r2SCAN+U gives Fe₄Ta₂O₉ [C2] a ρ of 7.14 g cm⁻³ and a decomposition energy ΔEd (compound minus competing phases) of 4 meV per atom.